{"formula": "layered hexagonal (held flat) GaN with Gd on 25% of the cation sites", "case": "stress-free, one quasi-random Ga36Gd12N48 cell", "xc": "r2SCAN+rVV10", "remark": "not checked against measurements", "energy relative to the wurtzite phase [meV per formula unit]": 336.0}
{"formula": "Si dangling bond with two C back-bonds and one N back-bond near the nitridated SiO₂/4H-SiC(112̄0) interface", "case": "0.6 Å into the 4H-SiC from interface 1, total charge 0, reaction: Si• + HF → Si-F + H", "xc": "HSE06 hybrid DFT", "remark": "one path at one site in one model; the products have a lower arrangement; not checked against measurements", "final-state energy, E_FS, with the bare neutral dangling bond and HF in the gas phase as the energy zero [eV]": -0.19}
{"formula": "surface reaction TiCl₄(ads) + SiI₃(ads) → TiCl₃(ads) + SiClI₃(ads) on Si-terminated C54 TiSi₂(111)", "xc": "optB88-vdW//rev-vdW-DF2", "remark": "the same calculation in rev-vdW-DF2 missed its lab check; further bonds break past the saddle; the top lies below the separated reactants or products", "activation energy E_a (reference: reactants adsorbed separately) [eV]": 0.71}
{"formula": "rutile TiO2 with 2 Sc for Ti and 1 O vacancy in 8 formula units", "case": "lowest arrangement found, stress-free, space group Imm2, the ideal rutile cell's axes a ≤ b, single domain at 0 K and fixed strain", "xc": "GGA-PBEsol", "remark": "the same calculation in r2SCAN+rVV10 missed its lab check; undoped rutile TiO2 comes out much too soft", "lowest principal value of the static dielectric constant κ": 19.2, "second-largest eigenvalue of the total (electronic + ionic) dielectric tensor": 41.3, "largest principal static dielectric constant": 59.4}
{"formula": "α-cristobalite SiO2(101) with 4.9 single silanols per nm²", "case": "B atom (in BCl2; bonded to 2 Cl, and to O of the surface) of the adsorbed product of the step O-H* + BCl3 → O-BCl2* + HCl, coverage 0.61 per nm²", "xc": "PBEsol ΔSCF on r2SCAN+rVV10 geometries", "remark": "not checked against measurements; the product may have lower forms", "XPS chemical shift of B 1s vs. B bonded to 3 Cl in BCl₃(g) [eV]": -0.80}
{"formula": "short-circuited W(110)/Hf₀.₅Zr₀.₅O₂(001)/W(110) capacitor with a polar Pca2_1 film", "case": "8 cation planes thick, ordered alloy, bcc W strained to fit the film, abrupt single-domain model, polarization counted from cubic fluorite, with 1/2 O removed and 1/2 N added for each outermost cation at its top interface, polarized toward the top interface", "xc": "r2SCAN+rVV10", "remark": "the same calculation in HSE06 missed its lab check", "conduction-band offset from the electrode Fermi level (P away from the interface) [eV]": 1.51, "electron barrier Φ_e at the interface with positive bound polarization charge [eV]": 1.23, "φ_Bp at the interface where P points from the electrode into the film [eV]": 3.10, "hole barrier height for polarization directed toward the interface [eV]": 3.39}
{"formula": "amorphous HfO₂ surface at a coverage of 6.7 OH per nm²", "case": "N atom (bonded to 3 C, and to Hf of the surface) of intact adsorbed NEt3, coverage = 0.84/nm2", "xc": "r2SCAN+rVV10", "remark": "one small patch, and a learned potential made the glass", "d_min(N–C) [Å]": 1.48, "longest N-C bond distance [Å]": 1.49, "N–Hf bond length to the surface [Å]": 2.78, "height above the topmost non-hydrogen atom of the adsorbate-free surface [Å]": -0.9}
{"formula": "B-for-Te substitution in a freestanding 2H-phase MoTe₂ monolayer", "xc": "HSE06 hybrid DFT", "remark": "a lower bound, as the guest's own compounds aren't counted; not checked against measurements", "E_form (neutral, Mo-rich, α-B reservoir) [eV]": 2.06, "E_form (neutral, Te-rich, α-B reservoir) [eV]": 2.56}
{"formula": "the reaction SiH2Cl* → SiH2* + Cl* on Rh(211)", "xc": "harmonic transition-state theory on rev-vdW-DF2", "remark": "this method missed its lab check on barriers; a bond is so stretched that an adsorbate may be little more than its pieces", "log10(k_f/s⁻¹) at 200 °C": 11.9, "log10(k_f/s⁻¹) at 300 °C": 12.0, "log10(k_f/s⁻¹) at 400 °C": 12.0}
{"formula": "SiCH₃* + H* → CH₄* + Si* on the Si-terminated PtSi(011) surface (b < a < c)", "xc": "r2SCAN+rVV10//rev-vdW-DF2", "remark": "not checked against measurements", "reaction energy E_rxn, non-interacting separate adsorbates [eV]": 0.88}
{"formula": "Mn substituting for Cu at the (211) twin boundary in θ-CuAl2", "case": "solute coverage of 2.71 nm⁻²", "xc": "r2SCAN meta-GGA", "remark": "may include another fault beside the boundary; the functionals differ on the solute's moment", "magnetic moment of the Mn impurity [μB]": 2.68}
{"formula": "orthorhombic antipolar Hf₀.₅Zr₀.₅O₂ (space group No. 61, Pbca) containing indium on 12.5% and tantalum on 12.5% of its cation sites", "case": "no applied stress, one SQS realization with cell contents Hf₁₂Zr₁₂In₄Ta₄O₆₄", "xc": "HSE06 on r2SCAN+rVV10 geometries", "remark": "not checked against measurements", "energy relative to the polar orthorhombic Pca2_1 phase [meV per formula unit]": -7.4}
{"formula": "gaseous MnMe2", "case": "name: dimethylmanganese", "xc": "ωB97X-D3(BJ)", "Mn(center)–C(ligand) distance [Å]": 2.085, "carbon–manganese–carbon angle [°]": 180}
{"formula": "substrate-free Hf₀.₅Zr₀.₅O₂ film with a thickness of 6 cation layers, cut parallel to the (100) plane of the polar Pca21 crystal", "case": "polar axis c, Hf and Zr in alternate planes, 1×2 cell, bare, doped with 2 N for O and 1 O vacancy per 51 Å² cell, dopants in the outermost cation layer at the face with the lower vacuum level before doping", "xc": "one-shot HSE06 on r2SCAN+rVV10 orbitals and geometries", "remark": "not checked against measurements; the doped film is only metastable; the k-mesh can miss a band edge", "ionisation energy (face with the higher vacuum level before doping) [eV]": 8.00, "ionisation energy (face with the lower vacuum level before doping) [eV]": 7.93, "electron affinity (face with the higher vacuum level before doping) [eV]": 2.98, "electron affinity (face with the lower vacuum level before doping) [eV]": 2.91, "theoretical E_g (counting any surface states) [eV]": 5.02}
{"formula": "pristine MgO (100) facet", "case": "surface Mg atom (bonded to 5 O, and to C of the adsorbate; level with the adsorbate-free surface's top heavy atom) beside intact adsorbed AlMe3, coverage = 0.71/nm2", "xc": "r2SCAN ΔSCF on r2SCAN+rVV10 geometries", "remark": "its lab check passed, but had no case like this; its calibration, in a metal, may not carry over", "Mg 2p3/2 XPS peak position on a binding-energy scale zeroed at the adsorbate-free surface's vacuum level and calibrated with one measured line [eV]": 53.82}
{"formula": "water interstitial (H2O or 2 OH) in amorphous In-Ga-Zn oxide of atomic ratio In:Ga:Zn = 1:2:1", "case": "at a site beside a void where it rests at charge 0 as two hydroxyls, with O bonded to Zn at 2.02 Å, Ga at 2.05 Å, Ga at 2.05 Å, and O bonded to Zn at 2.03 Å, In at 2.12 Å", "xc": "HSE06 hybrid DFT", "remark": "a learned potential made the glass; not checked against measurements, and a related check on crystals missed; one site in one model", "E(2 OH) − E(intact molecule) [eV]": -0.45}
{"formula": "zinc-blende SiGe", "sg": "F-43m", "case": "B on Ge's site next to interstitial H, an ordered alloy, charge 0, C3v symmetry, atom: the defect's B, with 1 H and 3 Si as neighbours", "xc": "r2SCAN meta-GGA", "Einstein wavenumber ν̃_E in the stiffest direction with the remaining atoms held fixed [cm-1]": 581, "second-highest vibrational wavenumber from the single-atom partial Hessian (all other atoms frozen) [cm-1]": 580, "single-atom vibrational frequency in the softest direction with all other atoms frozen [cm-1]": 524}
{"formula": "Te-doped Pbcn HfO₂ (3.12 cat.% Te)", "case": "no applied stress, one SQS realization with cell contents Hf₃₁TeO₆₄", "xc": "r2SCAN+rVV10", "remark": "not checked against measurements", "short lattice constant of the pseudocubic cell [Å]": 4.915, "intermediate edge length of the pseudocubic cell [Å]": 5.211, "longest pseudocubic axis [Å]": 5.710}
{"formula": "gaseous Ta(OMe)3⁻", "case": "doublet, anion of: trimethoxotantalum", "xc": "ωB97X-D3(BJ)", "remark": "the ion is at best metastable", "net Hirshfeld charge on the Ta atom [e]": 0.05, "Hirshfeld charge of the least positive methoxo (OCH₃) ligand [e]": -0.38, "highest Hirshfeld charge on a methoxy ligand [e]": -0.33, "Hirshfeld spin population on the Ta atom": 0.92, "minimum Hirshfeld α − β electron population of a single OMe ligand": 0.01, "maximum Hirshfeld α − β electron population of a single OMe ligand": 0.07}
{"formula": "cleavage of the Si–N bond of the silicon nitride cluster model Si(NH₂)₃-NH₂ by HCl in aqueous solution", "case": "3 extra explicit H2O, [preassociated etchant] = 1 M, associative alternative to the lowest-energy path found", "xc": "LC-ωPBE-D3(BJ)/SMD//B3LYP-D4", "remark": "this method missed its lab check; ωB97M-V's Si-N barriers are far below those from measured etch rates", "maximum Gibbs energy rise from the reactants or any minimum to a later transition state at 25 °C [kJ mol⁻¹]": 59.2}
{"formula": "gaseous ZnEt2(OH2)", "xc": "PBE0-D3(BJ)", "d(Zn-C), centre to ligand [Å]": 1.957, "d(Zn-O), centre to ligand [Å]": 2.428, "IAO net atomic charge on the central zinc atom [e]": 1.19, "QTAIM charge on the central Zn [e]": 0.85}
{"formula": "reactant adduct in the vapor-phase ligand-exchange step MoO₂I₂ + BH₃ → MoH(O)₂I + BH₂I", "case": "multiplicity = 1", "xc": "ωB97X-D3(BJ)", "B–I separation for the bond created by the reaction [Å]": 3.89, "Mayer bond order of the B–I bond formed in the reaction": 0.00}
{"formula": "pseudomorphic Nb on bare TiN(100)", "xc": "r2SCAN+rVV10", "remark": "this method missed its lab check on wetting", "per-atom energy of deposited monolayer 1 relative to the unstrained bulk metal (negative if the film wets the substrate) [eV]": 0.70, "per-atom energy of added monolayer 2 with the unstrained bulk metal as zero [eV]": 0.20, "per-atom energy of added monolayer 3 with the unstrained bulk metal as zero [eV]": 0.22, "energy per unit area to cover the bare substrate with one monolayer taken from the bulk metal [J m-2]": 1.25, "binding energy per atom of the first monolayer relative to free atoms (positive = bound) [eV]": 6.06}
{"formula": "isolated Na⁰–Ru⁰ atom pair", "case": "lowest electronic state found, classical scattering, repulsive part of the potential, vs. center-of-mass energy", "xc": "scalar-relativistic CCSD(T)", "remark": "not checked against measurements", "σ_m at 100 eV [Å²]": 3.39, "σ_m at 300 eV [Å²]": 1.96, "σ_m at 1000 eV [Å²]": 0.969, "σ_m at 3000 eV [Å²]": 0.459}